Calculated properties

Crystal; Space group; Functional; Remark; La2GeMoO8–Y2GeMoO8 mixing energy (I-4 endmembers as reference) [meV per atom]
LaYGeMoO8; I-4; MACE-MPA-0 (machine-learned potential); doubtful: the cell and its end members may not have kept one structure; 14.13